With r²SCAN, we obtain for Na3Zr4Se7 (R3) a net magnetization of 0.00 μB/atom.
With HSE06+D3, we obtain for BiSb3As6 (R3m, #160) a net magnetization of 0.00 μB/atom.
Calculations on cadmium zinc sulfide (CdZnS2) (I-42d, #122) with r²SCAN+rVV10 yield a net magnetization of 0.00 μB/atom.
Calculations on iron cobalt silicide (Fe3CoSi4) (P3, #143) with r²SCAN yield a net magnetization of 0.39 μB/atom.
Calculations on RhTe2 (Pa-3) with optB88-vdW yield a net magnetization of 0.00 μB/atom.
With r²SCAN+rVV10, we obtain for Li2TaNbIr2Ga2 (R3m, #160) a net magnetization of 0.00 μB/atom.
With r²SCAN, we obtain for CrB-type NbB (Cmcm) a net magnetization of 0.00 μB/atom.
Calculations on lithium lanthanum oxide (LiLa2O3) (Immm, #71) with r²SCAN (remark: the magnetic order is undecided) yield a net magnetization of 0.10 μB/atom.
With r²SCAN, we obtain for wurtzite GeC (P6_3mc, #186) a net magnetization of 0.00 μB/atom.
With HSE06+D3, we obtain for gallium selenide (Ga2Se5) (I4/m, #87) a net magnetization of 0.00 μB/atom.
Calculations on Sr2CaAlO4F (Fmmm) with r²SCAN yield a net magnetization of 0.00 μB/atom.
With LDA, we obtain for rock-salt YTe (Fm-3m) a net magnetization of 0.00 μB/atom.